Cl in place of one Si atom 1.9 Å below the Si-terminated TaSi2(10-12) surface, Cl relaxes off the site; RPBE on rescaled rev-vdW-DF2 geometries (remark: the same calculation in rev-vdW-DF2 missed its lab check on pure metals; a host atom moved far off its site; metastable, as a structure with a displaced host atom lies lower); Cl_Si defect formation energy with chemical potentials fixed by gas-phase HCl minus ½ H2 for Cl and the elemental solid for Si 2.32 eV; ΔE_seg (this site minus the equivalent site at 4.2 Å depth) -1.60 eV
ionizing collision of an electron with a free TiOBr molecule producing TiBr + O⁺ + 2e; CCSD(T)//ωB97X-D3(BJ) (remark: not checked against measurements; a large triples correction); thermodynamic threshold (T = 0 K) 20.77 eV
Rh (space group Fm-3m, no. 225), exchange of a solute Re atom with a neighboring Rh vacancy, jump vector (0, 0.5, 0.5) in fractional coordinates, jump length 2.69 Å; r2SCAN + a wind-force scattering model (remark: this method missed its lab check; not relaxed in its magnetic state; its sign is often wrong in transition metals); electron-wind parameter K = ρZ_wind for I ∥ jump vector, counted negative when the wind drives the atom along the electron flow 130 μΩ·cm
Ru(0001) under 1.5% of biaxial tension; RPBE; work function 4.78 eV